First-principles data

According to r2SCAN meta-GGA, an In atom (bonded to 6 O; 3.79 Å from the defect) at an O vacancy holding one H (charge +1; as H on metal; the missing O was bonded to 4 In; nearest metals In at 1.9 Å, In at 2.1 Å, In at 2.4 Å, In at 2.6 Å and In at 3.3 Å) in non-crystalline In-Zn oxide of metal composition In:Zn = 2:1 (remark: not checked against measurements; a learned potential made the glass; without the cell's charged background, about 0.2 eV higher per unit of positive charge; with the core hole its sign may differ) has an initial-state In 1s binding-energy shift (relative to its element's mean in the defect-free film) of 0.06 eV and an initial-state In 1s binding-energy shift (relative to the same atom without the defect) of 0.04 eV.
According to r2SCAN meta-GGA, an In atom (bonded to 5 O; 3.46 Å from the defect) at an O vacancy (charge +2; the missing O was bonded to 2 In and 2 Zn; nearest metals In at 2.0 Å, In at 2.2 Å, Zn at 2.6 Å, Zn at 2.9 Å and Zn at 3.1 Å) in a-In–Ga–Zn–O with cation ratio In:Ga:Zn = 3:1:1 (remark: not checked against measurements; a learned potential made the glass; includes a lasting rearrangement of the glass; without the cell's charged background, about 0.2 eV higher per unit of positive charge; with the core hole its sign may differ) has an initial-state In 1s binding-energy shift (relative to its element's mean in the defect-free film) of 0.16 eV and an initial-state In 1s binding-energy shift (relative to the same atom without the defect) of 0.10 eV.